With r2SCAN molecular dynamics, we obtain for one impact of a neutral 25 eV Ar atom on rearranged form of amorphous SiO2 with F (θ = 0° from the surface normal, impact parameter b = 0.56 Å (F, depth 1.4 Å) and 0.92 Å (Si, depth 2.3 Å), T_slab = 0 K, depth = 0 at the topmost host atom, negative above) (remark: the total energy wasn't well conserved; one trajectory, not a mean; a learned potential made the glass) an E_kin of the projectile at 67.3 fs of 2.17 eV, an E_kin of the projectile at 164.5 fs of 0.61 eV, an E_kin of the projectile at 271 fs of 0.63 eV, an E_kin of the projectile at 379.7 fs of 0.61 eV and an E_kin of the projectile at 487.6 fs of 0.61 eV.
Calculations on Si3W5 [I4/mcm, tetragonal] (0.2 atomic percent excess silicon) with PBEsol + transition-state theory with r2SCAN vibrations (remark: the same calculation in r2SCAN missed its lab check on diffusion in compounds; leaves out a mechanism that could be faster; a lower path may exist) yield a diffusion activation energy Q of W in the c direction at 300 °C (net atomic transport, not tracer) of 2.81 eV, a base-10 logarithm of the net-transport diffusion coefficient of tungsten along [001], as distinct from its tracer value, in cm²/s at 100 °C of -41.2, a base-10 logarithm of the net-transport diffusion coefficient of tungsten along [001], as distinct from its tracer value, in cm²/s at 300 °C of -27.9 and a base-10 logarithm of the net-transport diffusion coefficient of tungsten along [001], as distinct from its tracer value, in cm²/s at 400 °C of -24.3.
With PBEsol on HSE06 geometries, we obtain for the model's 4 O atoms bonded to one Hf and one Si in the amorphous SiO2 on the channel's upper face in a stack of HfO2/SiO2 on Si(001) (model 2) (remark: atoms' shifts narrowly missed their lab check; one small model of the interface) an avg. initial-state O 1s CLS w.r.t. the average BE within a-SiO2 on the upper channel face of -0.65 eV, a lowest O 1s binding energy shift in the initial-state approximation with respect to the average line position within the amorphous SiO2 on top of the channel of -0.86 eV and a maximum O 1s BE shift without core-hole relaxation, w.r.t. the mean inside the a-SiO2 on the channel's top side of -0.25 eV.
Calculations on CH3C(C)O/Co(0001) with rev-vdW-DF2 (remark: this method missed its lab check) yield a formation energy taking CH4(g), H2O(g) and H2(g) as reference states of 3.24 eV.
Calculations on a Zn atom (bonded to 4 O at 1.97 to 2.00 Å) in a-Ga-Zn-O (cation ratio Ga:Zn = 1:5) (no defects, quench #1) with HSE06 on r2SCAN geometries (remark: such values missed their lab check; a learned potential made the glass) yield a nuclear quadrupole coupling constant C_Q of ⁶⁷Zn of 11.3 MHz.
With rev-vdW-DF2, we obtain for Mo_3 cluster on Si(100)-(2×1) with F on both dimer atoms, one apiece (best structure found, including reacted configurations) (remark: the same calculation in r2SCAN+rVV10 missed its lab check; an atom lies within the surface; includes the cost of raising sunken adatoms to the surface; it reacts with the surface, and a lower structure may well be missing) an average adatom–adatom binding energy per atom of the cluster, isolated-adatom reference (positive = attractive) of 1.06 eV.
Calculations on an In atom (neighbours O at 2.09, 2.12, 2.14 and 2.20 Å; H at 1.85 Å; nearest metal Zn at 2.97 Å; 1.85 Å from the defect) at an O vacancy holding one H (charge +1; as H on metal; the missing O was bonded to 1 In, 1 Ga and 2 Zn; nearest metals Zn at 1.6 Å, In at 2.0 Å, Ga at 2.5 Å, Zn at 3.1 Å and Zn at 3.3 Å) in amorphous In-Ga-Zn oxide (In:Ga:Zn = 1:1:2) with r2SCAN ΔSCF (remark: not checked against measurements; a learned potential made the glass; includes a lasting rearrangement of the glass; without the cell's charged background, about 0.2 eV higher per unit of positive charge) yield an indium 3d core-level binding energy minus its mean value in the film without defects of 0.04 eV.
Calculations on a monovacancy in diamond-cubic Ge [Fd-3m, cubic] (at the measured lattice, charge 0, atom: Ge with 3 Ge at 2.52 to 2.53 Å, 2.0 Å from the defect) with r2SCAN ΔSCF (remark: such values missed their lab check; the ground state's spin is unsure; one k-point can split like atoms by about 0.3 eV) yield a Ge 2p BE shift vs. pristine crystal of -0.80 eV, a Ge 2p initial-state CLS vs. defect-free bulk of -0.76 eV and a ΔEB(Ge 2p) due to final-state effects (vs. the pristine host) of -0.04 eV.
Calculations on the gas-phase dissociation [(InF3)2]⁻ (rearranged) → InF3⁻ + InF3 with ωB97M-V//ωB97X-D3(BJ) (remark: not checked against measurements) yield a ΔE of dissociation at 0 K of 2.65 eV.
With HISS, we obtain for a Si dangling bond (backed by three O) with added F near the interface of SiO2 on Si(001) (3.1 Å into the amorphous SiO2 from interface 1) (remark: one site in one model; the site was built around H, so may be tight; a lower structure may be missing; not checked against measurements) a ΔE_pass (molecular F2 reference, EF at Si midgap, negative if exothermic) of -6.52 eV and a passivation energy with HF, releasing 1/2 H2 (negative if exothermic, Fermi level at Si midgap) of -3.48 eV.
With PBE0-D3(BJ)/SMD//B3LYP-D4 with no outer waters, we obtain for the aqueous conversion of [Ca(C4H4O6)(H2O)5] (dodecahedral, singlet, ligand bound by 2 alcohol OH and 1 carboxyl O, protonated at coordinated alcohol O ×2) to [Ca(C4H4O6)(H2O)5] (capped trigonal prismatic, singlet, ligand bound by 2 carboxyl O, protonated at alcohol O ×2) (ligand, in any protonation state: L-tartrate) (remark: not checked against measurements) a standard-state Gibbs free energy change (25 °C) of -3.1 kJ mol⁻¹.
Calculations on the reaction Al-O + NH3 → Al-NH2 + H-O of one molecule with one Al-O bond in non-crystalline Al2O3 (single typical site: bond length 1.82 Å, Al under attack with 5 O neighbors, departing O with 3 Al neighbors and angles to the bond of 118° and 132°) with r2SCAN+rVV10 (remark: not checked against measurements; a learned potential made the glass; other bonds change too; the search is unsure in glasses with a metal) yield an insertion energy of the intact molecule from the gas phase to a site beside the bond in the empty glass of 1.73 eV.
With optB88-vdW//rev-vdW-DF2, we obtain for the reaction AlH3(N(CH3)3)* → AlH2(N(CH3)3)* + H* on Al-terminated θ-CuAl2(001) precovered with 21.9 Cu per nm² (1.46 nm² cell) (remark: the same calculation in rev-vdW-DF2 missed its lab check on clean surfaces' barriers; the surface itself rearranges; the layer rearranges into a lower form than its reference; an adsorbed state may be short-lived; it may split as it lands; the layer has a lower arrangement that the search missed; the barrier may be far too high, as the path may not begin at the reactant's lowest pose; counts from the reactant's rearranged layer; the top may be too high, as its layer is in a higher form than the reactant's; the layer is metastable) a forward barrier Ea,fwd, referenced to the adsorbed reactant of 0.76 eV.
With HSE06, we obtain for a Si atom (bonded to 3 Si at 2.33 to 2.35 Å and 1 Ga at 2.36 Å; 1.4 Å into the Si from the interface) in a stack of heteroepitaxial GaP on Si(001) constrained to the substrate's in-plane lattice constant (remark: one small model of the interface) a q_IAO(Si) in the ground state of -0.05 e.
With r2SCAN, we obtain for the β-Sn symmetric tilt GB (rotation axis [010], GB plane (201)) (remark: r2SCAN puts another bulk phase lower; a lower structure may exist; may depend on the cell's size; the boundary is a wide layer) a nearest-neighbour Sn–Sn distance of 2.95 Å.
Calculations on a substitutional W impurity at the Si site in 3C-CSi [F-43m, cubic] (charge state +2) with PBEsol (remark: from a small supercell, whose images affect the defect strongly) yield a W–C distance to the 4 nearest C neighbors of 1.96 Å and a spring constant along the W–C axis for each of the 4 nearest C atoms of 19.6 eV/Å².
With rev-vdW-DF2, we obtain for the reaction HfCl4* → HfCl3* + Cl* on Si-terminated HfSi(210) (axes b < c < a) (remark: this method puts whole depositions too far uphill) a reaction energy relative to isolated adsorbed species, without coadsorbate interactions of 0.08 eV.
Calculations on the gas-phase reaction Hf(CH3)2Cp2 + HOSiH2OSiH2OH → Hf(OSiH2OSiH2OH)(CH3)Cp2 + CH4 (path: proton relay through the neighboring OH; second reactant: a molecular model of a pair of neighbouring silanols; surface modeled: silica) with ωB97X-D3(BJ) yield an entropy of activation at 298 K with respect to the free reactants (singlet channel, 1 bar standard state) of -221.5 J/(mol K) and a ZPE correction to the singlet barrier height measured from the isolated reactants of 2.1 kJ mol⁻¹.
With r2SCAN+rVV10, we obtain for wurtzite-type Al0.67Sc0.33N substituted with zinc on 12.5% of the cation sites and compensating nitrogen vacancies on 4.17% of the nitrogen sites (fully relaxed, one Al26Sc16Zn6N46 SQS, lowest unconstrained polarization switching pathway found for 48 f.u.) a transition-state cell volume normalised by the number of cation sites of 22.35 Å3, a c/a ratio at the transition state of 1.254 and a calculated Eg (at the transition state) of 0.88 eV.
Calculations on the reaction Si-N + H2S → Si-SH + H-N of one molecule with one Si-N bond in non-crystalline Si3N4 (single typical site: bond length 1.81 Å, Si under attack with 4 N neighbors, departing N with 3 Si neighbors and angles to the bond of 114° and 125°) with transition-state theory on r2SCAN+rVV10 (remark: not checked against measurements; a learned potential made the glass; other bonds change too; the highest of 2 saddles; a higher saddle may lie on the way; no tunnelling or back reaction) yield a log₁₀ k_eff (effective rate per bond in s⁻¹, equilibrium with 1 bar gas, 400 °C) of -34.2 and a log₁₀ k_eff (effective rate per bond in s⁻¹, equilibrium with 1 bar gas, 900 °C) of -18.0.
Calculations on N on O's site in amorphous In-Ga-Zn oxide (In:Ga:Zn = 1:3:2) (charge 0, with N bonded to Ga at 1.90 Å, Ga at 1.91 Å, Zn at 1.98 Å) with r2SCAN (remark: a learned potential made the glass) yield a net atomic charge of that N from Bader analysis of -1.16 e.
With LAK on r2SCAN geometries, we obtain for an O atom (bonded to 3 In; 2.44 Å from the defect) at interstitial H (charge -1; as H on metal; nearest metals In at 1.9 Å, In at 1.9 Å, In at 2.6 Å, In at 2.6 Å and In at 3.8 Å) in amorphous In2O3 (a-In2O3) (remark: such values missed their lab check; a learned potential made the glass; usually not the lowest form at this charge) a ¹⁷O quadrupole coupling constant (C_Q) of 5.55 MHz.
With PBE0-D3(BJ)//ωB97X-D3(BJ), we obtain for gas-phase dissociative attachment (e + SbO2(OH) → OH⁻ + SbO2) (remark: not checked against measurements) a minimum energy thermochemically required for the reaction at 0 K of 1.09 eV.
Calculations on a substitutional Co impurity at the W site in CW2 [P-31m, trigonal] with r2SCAN yield a q_Bader(Co) of 0.39 e, a magnetic moment on the Co atom of 1.47 μB, a relaxation volume of -2.9 Å3 and a d_min(Co-C) of 2.05 Å.